DFT results

BEEF-vdW gives HfAgGe2 [P4/nmm] a D(E) averaged from about 0.4 eV below to about 0.4 eV above EF of 0.405 states/eV per atom.

r²SCAN gives the point defect Ru_{Pt}⁰ in Ru2PtAg [Cm] (supercell size: 36 atoms) a D(E) averaged from about 0.4 eV below to about 0.4 eV above EF of 0.852 states/eV per atom.

r²SCAN predicts that a neutral Ta vacancy (site 1 of 2) in TaWMoP3 [Pmm2] (48-atom cell) has a D(E) averaged from about 0.4 eV below to about 0.4 eV above EF of 0.350 states/eV per atom.

GGA-PBEsol gives La2Pt4SnSi3 [C222] a D(E) averaged from about 0.4 eV below to about 0.4 eV above EF of 0.519 states/eV per atom.

GGA-PBEsol predicts that TaW4Mo [P21/m] has a D(E) averaged from about 0.4 eV below to about 0.4 eV above EF of 0.420 states/eV per atom.

r²SCAN predicts that Ir8Co [I4/mmm] has a D(E) averaged from about 0.4 eV below to about 0.4 eV above EF of 0.997 states/eV per atom.

GGA-PBEsol predicts that the point defect Hg_{Zn} in CaZnF5 [C2/c] (substituted fraction x = 1/4) has a D(E) averaged from about 0.4 eV below to about 0.4 eV above EF of 0.562 states/eV per atom.

HSE12s gives RhPt4 [R-3m] a D(E) averaged from about 0.4 eV below to about 0.4 eV above EF of 1.087 states/eV per atom.

r²SCAN+SOC gives the point defect Pb_{Pd} (site 3 of 4) in Pd2BiO4 [P-1] (substituted fraction x = 1/8) a D(E) averaged from about 0.4 eV below to about 0.4 eV above EF of 0.164 states/eV per atom.

BLYP predicts that FePt2Ni [P4/mmm] has a D(E) averaged from about 0.4 eV below to about 0.4 eV above EF of 0.942 states/eV per atom, a DOS spin polarization near EF of -55.44 % and a largest local magnetic moment (spin contribution) of 3.182 μ_B.

GGA-PBEsol gives Mn substituting for Pt in B20 PtAl [P213] (3.12% Mn) a D(E) averaged from about 0.4 eV below to about 0.4 eV above EF of 0.213 states/eV per atom, a DOS spin polarization near EF of -19.94 % and a largest local magnetic moment (spin contribution) of 3.282 μ_B.

HSE predicts that TaNbN2 [P321] has a D(E) averaged from about 0.4 eV below to about 0.4 eV above EF of 0.086 states/eV per atom.

r²SCAN gives the point defect H_{i}⁰ in BaPtAl6 [P4/mmm] (supercell size: 32 atoms) a D(E) averaged from about 0.4 eV below to about 0.4 eV above EF of 0.278 states/eV per atom.

HSE gives Sr5Si2As [Fmmm] a D(E) averaged from about 0.4 eV below to about 0.4 eV above EF of 0.252 states/eV per atom.

GGA-PBEsol predicts that BaAu2GaAl [I-4m2] has a D(E) averaged from about 0.4 eV below to about 0.4 eV above EF of 0.523 states/eV per atom.

GGA-PBEsol predicts that the point defect Ir_{V} in V3Co [Pm-3n] (substituted fraction x = 1/24) has a D(E) averaged from about 0.4 eV below to about 0.4 eV above EF of 1.101 states/eV per atom.

HSE predicts that the point defect V_{Hf}⁰ in Hf4Ru7Si6 [Im-3m] (supercell size: 34 atoms) has a D(E) averaged from about 0.4 eV below to about 0.4 eV above EF of 0.406 states/eV per atom.

GGA-PBEsol predicts that Sr5PtAg2 [P-1] has a D(E) averaged from about 0.4 eV below to about 0.4 eV above EF of 0.578 states/eV per atom.

vdW-DF-cx gives a neutral Al vacancy (next to 8 Al and 2 Rh) in LaRhAl11 [P-1] (26-atom cell) a D(E) averaged from about 0.4 eV below to about 0.4 eV above EF of 0.401 states/eV per atom.

HSE12s gives the point defect O_{i}⁰ in Sr2TiGaO6 [Fm-3m] (supercell size: 30 atoms) (remark: doubtful: the average over energy may be far from the value at the Fermi level itself, and can even change the other way) a D(E) averaged from about 0.4 eV below to about 0.4 eV above EF of 0.271 states/eV per atom.

HSE gives Zr4PtGa3 [Pmm2] a D(E) averaged from about 0.4 eV below to about 0.4 eV above EF of 0.492 states/eV per atom.

DFT-LDA predicts that Ir substituting for Mo (site 1 of 2) in delta-MoN [P63mc] (4.17% Ir) has a D(E) averaged from about 0.4 eV below to about 0.4 eV above EF of 0.378 states/eV per atom.

AM05 predicts that V3Rh5 [Amm2] has a D(E) averaged from about 0.4 eV below to about 0.4 eV above EF of 1.028 states/eV per atom.

GGA-PBEsol gives Al5N2PAs2 [Imm2] a D(E) averaged from about 0.4 eV below to about 0.4 eV above EF of 0.068 states/eV per atom.

HSE gives BaCaN4 [C2] a D(E) averaged from about 0.4 eV below to about 0.4 eV above EF of 0.361 states/eV per atom.

LAK predicts that the point defect W_{Ta}⁰ in TaWGeSi3 [P4mm] (supercell size: 24 atoms) has a D(E) averaged from about 0.4 eV below to about 0.4 eV above EF of 0.213 states/eV per atom.

r²SCAN predicts that the point defect V_{Rh}⁰ in HfRhNi2 [P4/mmm] (supercell size: 32 atoms) has a D(E) averaged from about 0.4 eV below to about 0.4 eV above EF of 0.535 states/eV per atom, a DOS spin polarization near EF of -43.23 %, a net spin magnetic moment per cell of 4.158 μ_B and a largest local magnetic moment (spin contribution) of 0.299 μ_B.

GGA-PBEsol predicts that the point defect I_{Te} in GaSiTe4 [I-4] (substituted fraction x = 1/20) has a D(E) averaged from about 0.4 eV below to about 0.4 eV above EF of 0.512 states/eV per atom.

HSE predicts that the point defect Cu_{Au} (6-fold site) in Ba2Pt5Au5 [Pmmm] (substituted fraction x = 1/10) has a D(E) averaged from about 0.4 eV below to about 0.4 eV above EF of 0.302 states/eV per atom.

GGA-PBEsol gives BaCu2O3 [P2/m] (remark: doubtful: it relaxed to a cell whose proportions differ from the given one's by over 8%) a D(E) averaged from about 0.4 eV below to about 0.4 eV above EF of 0.304 states/eV per atom.

MS-B86bl predicts that the point defect Ir_{Pt} (next to 3 Pt and 3 Te) in mitrofanovite Pt3Te4 [R-3m] (substituted fraction x = 1/12) has a D(E) averaged from about 0.4 eV below to about 0.4 eV above EF of 0.347 states/eV per atom.

r²SCAN gives AgPd7Al [Imm2] a D(E) averaged from about 0.4 eV below to about 0.4 eV above EF of 0.828 states/eV per atom and a ΔE_mix vs. I4/mmm Pd8Al and I4/mmm Ag8Al of -24.39 meV atom⁻¹.